Computed values

MACE-MPA-0 (machine-learned potential) gives a V_Ir× center in Mo5RuIrAl (Pmm2, orthorhombic) (supercell size: 32 atoms, reference: pure elements) a formation energy of 2.90 eV. r²SCAN predicts that a V_As× center (site 4 of 4) in Al2PAs (R3m, rhombohedral) (supercell size: 48 atoms, reference: pure elements) has a formation energy of 4.51 eV. LDA predicts that a V_O× center (site 1 of 5) in SiO2 (Cmc21, orthorhombic) (24-atom host supercell, O-rich regime) (remark: doubtful: it includes the strain energy of another functional's geometry) has a formation energy of 5.25 eV. PET-OMAD-S (machine-learned potential) predicts that an Y_Au× center in YAuAgAl (F-43m, cubic) (supercell size: 32 atoms, reference: pure elements) has a formation energy of 1.81 eV. r2SCAN+rVV10 predicts that a V_Fe× center in Ba3ScFe2O9 (P-3m1, trigonal) (supercell size: 30 atoms, reference: pure elements) has a formation energy of 8.36 eV. HSE gives a neutral Ga-on-As antisite (next to 2 Al and 2 Ga) in Ga4Al3As7 (R3) (56-atom cell, from the pure elements) (remark: doubtful: it includes the strain energy of another functional's geometry) a formation energy of 3.52 eV. r²SCAN predicts that a Hg_Zn× center (site 2 of 3) in Hg3Zn3SeTe5 (Pm, monoclinic) (supercell size: 24 atoms, reference: pure elements) has a formation energy of 0.87 eV. r2SCAN+SOC gives a V_P× center (site 4 of 7) in In3Ga5P7As (Cm, monoclinic) (supercell size: 32 atoms, reference: pure elements) (remark: doubtful: it includes the strain energy of another functional's geometry) a formation energy of 3.26 eV. vdW-DF3-opt2 gives a N_i× center in Mg14GaSn (P-6m2, hexagonal) (supercell size: 32 atoms, reference: pure elements) (remark: doubtful: it includes the strain energy of another functional's geometry) a formation energy of -1.73 eV. GGA-PBEsol predicts that a V_Hf× center (site 2 of 2) in Hf3Zr2C5 (I4/mmm, tetragonal) (supercell size: 50 atoms, reference: pure elements) has a formation energy of 9.61 eV. MACE-MPA-0 (machine-learned potential) gives a neutral Zr-on-Ga antisite in Zr4GaSnN2 (P-6m2) (32-atom cell, from the pure elements) a formation energy of 1.38 eV. PET-MAD-S 1.6 (machine-learned potential) gives a S_Se× center (site 5 of 5) in Hf5S3Se5Te2 (P3m1, trigonal) (supercell size: 45 atoms, reference: pure elements) (remark: doubtful: it includes the strain energy of another functional's geometry) a formation energy of -0.45 eV. r²SCAN gives a neutral Pb vacancy in Zr5Pb3Te (P63/mcm) (36-atom cell, from the pure elements) a formation energy of 3.49 eV. PET-OMAD-S (machine-learned potential) gives a neutral Ag vacancy in Mg5Ag2Zn (Pbam) (32-atom cell, from the pure elements) a formation energy of 0.87 eV. r2SCAN+SOC gives a H_i× center in Sr2Ir3CuGa4 (P-4m2, tetragonal) (supercell size: 30 atoms, reference: pure elements) (remark: doubtful: it includes the strain energy of another functional's geometry) a formation energy of 0.04 eV. GGA-PBEsol gives a V_Al× center in CuCdAlS3 (Cm, monoclinic) (supercell size: 36 atoms, reference: pure elements) a formation energy of 4.21 eV.